Simulation summary

r²SCAN+rVV10 run on rhombohedral VBr3 in R-3, no. 148 finished: bulk modulus = 19 GPa
HSE06 run on monoclinic ZnGeO3 in C2/c, no. 15 finished: calculated least direct gap = 4.03 eV
r2SCAN run on rhombohedral Y2Zn16In in R3m, no. 160, (10-11)-oriented surface finished: surface energy = 1.2 J/m²
r2SCAN run on ZrTi3Sb2 in I4mm finished: density = 6.68 g/cm³, energy above competing phases = 23 meV/atom, cohesive energy = 4.74 eV/atom, states at Fermi level = 0.67 per eV per atom
HSE06 run on monoclinic CdGeO3 in C2/c, no. 15 finished: calculated band gap = 3.3 eV
r2SCAN run on Sm2Pd5Cu5 in Pmmm, (101) surface finished: work function = 3.9 eV
r2SCAN run on Ca2Rh3Ga5 in Ibam, (121) surface finished: surface energy = 1.2 J/m²
r2SCAN run on rhombohedral Zr3NbC4 in R-3m, no. 166, (01-18)-oriented surface finished: adsorption energy of whole H2O in r2SCAN = -0.70 eV
r²SCAN+rVV10 run on tetragonal Ge3Si in P-4m2, no. 115 finished: volume = 22 Å³ per atom
r²SCAN+rVV10 run on hexagonal RuTa3S6 in P6_322, no. 182, spin-restricted finished: volume = 17 Å³ per atom
r2SCAN run on rhombohedral Sr7MgMn4Fe4O24 in R3m, no. 160 finished: volume = 11 Å³ per atom
r²SCAN+rVV10 run on cubic ZrAl3, (111)-oriented surface finished: surface energy = 1.3 J/m²
HSE06 run on Y3Sc2Ga3O12 in Ia-3d finished: formation energy = -3.1 eV per atom
the study of doping limits (r²SCAN, against HSE06's band edges) run on cubic BaSrZnWO6 in F-43m, no. 216 finished: p-type doping limit above the valence-band top = 1.63 eV
r2SCAN run on rhombohedral Sr3Sc4O9 in R3, no. 146 finished: volume = 14 Å³ per atom
r²SCAN, from the Fermi surface run on trigonal Ni5Al6 in P-3m1, no. 164 finished: mean plasma frequency = 5.25 eV
HSE06 run on triclinic LaTa2Sb(PO4)4(SO4)2 in P1, no. 1 finished: volume = 15 Å³ per atom
r²SCAN+rVV10 run on PbGe3S4 in Pm finished: bulk modulus = 33 GPa
r2SCAN run on Fe5Ge2 in R-3m finished: shear modulus = 60 GPa, Young's modulus = 158 GPa
r²SCAN+rVV10 run on Ag2CuSbSe4 in I-4 finished: density = 5.86 g/cm³, energy above competing phases = 35 meV/atom, cohesive energy = 3.15 eV/atom
the study of doping limits (r²SCAN+rVV10, against HSE06's band edges) run on tetragonal CuZnAuSnSe4 in I-4, no. 82 finished: n-type doping limit below the conduction-band bottom = 0.37 eV, p-type doping limit above the valence-band top = 0.43 eV
r2SCAN run on monoclinic Mg2Ag5Cd5 in C2/m, no. 12 finished: density = 8.45 g/cm³, energy above competing phases = 19 meV/atom, cohesive energy = 2.03 eV/atom, states at Fermi level = 0.26 per eV per atom
r²SCAN+rVV10 run on tetragonal Cs2UO4 in I4/mmm, no. 139 finished: formation energy = -2.9 eV per atom [lab value: formation enthalpy -461 kcal/mol (298 K)]
r²SCAN+rVV10 run on Co7Pt3 in C2/m, (11-2) surface finished: surface energy = 2.3 J/m²